Computed values

Hf2SSe2Te (P3m1, trigonal), neutral Se-site vacancy (site 1 of 2), 24-atom cell, chemical potentials of the pure elements by PET-OMat-S (machine-learned potential) (remark: doubtful: it includes the strain energy of another functional's geometry) → formation energy E_f 3.41 eV
β-ZrSi (Cmcm), neutral Zr-on-Si antisite, 28-atom cell, Zr-rich by PET-MAD-S 1.6 (machine-learned potential) → formation energy E_f 1.85 eV
Y2ScAlN4 (R-3m, rhombohedral), neutral Y antisite on the Sc site, 32-atom cell, chemical potentials of the pure elements by MACE-MPA-0 (machine-learned potential) → formation energy E_f 0.85 eV
TaNbO5 (P2_1/m, monoclinic), neutral interstitial Nb, 28-atom cell, chemical potentials of the pure elements by DFT-PBE → formation energy E_f 1.77 eV
PdNi2 (P-3m1), neutral Pd-on-Ni antisite, 27-atom cell, Ni-rich by SevenNet-0 (machine-learned potential) → formation energy E_f -0.17 eV
CaCdBi4O12 (Pm, monoclinic), neutral O-site vacancy (site 6 of 8), 36-atom cell, chemical potentials of the pure elements by MACE-MPA-0 (machine-learned potential) → formation energy E_f 0.89 eV
BaSrPI (R3m, rhombohedral), neutral interstitial I, 28-atom cell, chemical potentials of the pure elements by DFT-PBE (remark: doubtful: it includes the strain energy of another functional's geometry) → formation energy E_f 0.69 eV
CdCu3S4 (P3m1, trigonal), neutral S-site vacancy (site 4 of 4), 32-atom cell, chemical potentials of the pure elements by PET-OMAD-S (machine-learned potential) → formation energy E_f 0.93 eV
ordered Zr0.5Ti0.5N (R-3m, rhombohedral), neutral B in an interstitial position, 28-atom cell, chemical potentials of the pure elements by DFT-PBEsol → formation energy E_f 3.77 eV
NaGe3P3 (Pmc21), neutral P vacancy (site 3 of 3), 28-atom cell, from the pure elements by PET-OMat-S (machine-learned potential) (remark: doubtful: the cell, or its vacuum, may be too small for this result) → formation energy E_f 1.55 eV
Pt3TeSe5 (Cm), neutral Se vacancy (site 5 of 5), 27-atom cell, from the pure elements by PET-OMAD-S (machine-learned potential) (remark: doubtful: it includes the strain energy of another functional's geometry) → formation energy E_f 2.22 eV
Ge2SnSiO8 (P1, triclinic), neutral O-site vacancy (site 7 of 8), 36-atom cell, chemical potentials of the pure elements by DFT (r2SCAN) → formation energy E_f 3.64 eV